First-principles data

the reaction CoH(PF3)4(g) + 2 SiCl4(g) + 7/2 H2(g) → CoSi2(s) + 4 PF3(g) + 8 HCl(g); ωB97M(2) with measured sublimation enthalpies and rev-vdW-DF2's formation energy of the solid (remark: the same calculation in ωB97M-V missed its lab check); enthalpy of reaction at 298 K: 8.56 eV
reaction Ni(Me-amd)2(g) + 15/2 O2(g) → Ni(s) + 4 CO2(g) + 4 HCN(g) + 7 H2O(g), Me-amd: N,N'-dimethylacetamidinate; CCSD(T) with measured sublimation enthalpies; enthalpy of reaction at 298 K: -29.60 eV
net reaction WOCl₄ (gas) + 10 SiH₃Cl (gas) ⟶ WSi₂ (solid) + 7 SiCl₂ (gas) + SiO (gas) + 15 H₂ (gas); CCSD(T) with measured sublimation enthalpies and rev-vdW-DF2's formation energy of the solid; enthalpy of reaction at 298 K: 7.61 eV
reaction Pt(MeCp)(CH3)3(g) + 9 (CH3)2NNH2(g) → Pt(s) + 9 CH3NCH2(g) + 9 HCN(g) + 17 H2(g); ωB97M-V with measured sublimation enthalpies (remark: this method missed its lab check); enthalpy of reaction at 298 K: 11.65 eV